Simulation summary

monoclinic FFeO (space group No. 8) by HSE06 → V/N 11 A^3/atom